At the optB88-vdW//rev-vdW-DF2 level, the reaction SiH3CH3* → CH3* + SiH3* on Si-terminated TaSi2(10-12) precovered with 7.9 CH3 per nm² (1.53 nm² of surface per periodic cell) (remark: the same calculation in rev-vdW-DF2 missed its lab check on clean surfaces' barriers; the surface itself rearranges; the layer rearranges into a higher form than its reference, and a lower one may exist; the layer has a lower arrangement that the search missed; the barrier may be too high, as the path starts above the reactants' lowest state; counts from the reactant's rearranged layer; the top may be too high, as its layer is in a higher form than the reactant's; further bonds break past the saddle) shows a reverse barrier referenced to the products adsorbed separately of 1.85 eV. According to ωB97X-D3(BJ), the reactant complex of the gas-phase insertion TaH3Cp2 + SiH2 → TaH2(SiH3)Cp2 (singlet) has a r_Ta–H (bond cleaved in the reaction) of 1.86 Å, a Ta-H MBO (bond broken on reaction) of 0.50, a Ta-Si internuclear distance for the bond formed in going from reactants to products of 3.25 Å, a Mayer bond order for the tantalum–silicon bond established in the course of the reaction of 0.43, a Si-H internuclear distance for the bond formed in going from reactants to products of 1.67 Å and a Mayer bond order for the silicon–hydrogen bond established in the course of the reaction of 0.40.